Computed values

Ta in Im-3m, (110) surface, 13.9 Å film by LDA (VWN) => electronic DOS in a window of about ±0.2 eV centered on the Fermi energy 1.323 states/eV per atom